First-principles data

compound, system, theory, remark, "log10 γ (reaction probability per gas-phase collision with the surface, no blocking by the layer, 300 °C)"
CH3CH(CH3)OH* → CH3CH(CH3)O* + H* on Ru(0001) precovered with 2.9 PF3/nm², 1.02 nm² cell, harmonic transition-state theory on RPBE//rev-vdW-DF2, "any barrier to entering the layer is left out; may be too fast, as any rise to the separated fragments isn't counted", -11.0
reaction Ir(MeCp)(cod)* → Ir(cod)* + (MeCp)* on Ir(111) precovered with 5.0 O per nm², "1.61 nm² cell, cod: 1,5-cyclooctadiene", harmonic transition-state theory on r2SCAN+rVV10//rev-vdW-DF2, "the same calculation in rev-vdW-DF2 missed its lab check on clean surfaces' barriers; the barrier may be too high, as the path starts above the reactants' lowest state; any barrier to entering the layer is left out; the saddle is mainly another motion than the bond's breaking; may be too fast, as any rise to the separated fragments isn't counted", 0.0
reaction Rh(CH2CHCHCH2)(Cp)* → Rh(CH2CHCHCH)(Cp)* + H* on Rh(111) precovered with 10.2 O per nm², 1.57 nm² cell, harmonic transition-state theory on optB88-vdW//rev-vdW-DF2, "the same calculation in rev-vdW-DF2 missed its lab check on clean surfaces' barriers; any barrier to entering the layer is left out; may be too fast, as any rise to the separated fragments isn't counted", -1.7
the reaction HCHO* → HCO* + H* on Mo(110) precovered with 6.2 I per nm², 1.12 nm² cell, harmonic transition-state theory on rev-vdW-DF2, this method missed its lab check on clean surfaces' barriers; any barrier to entering the layer is left out, 0.0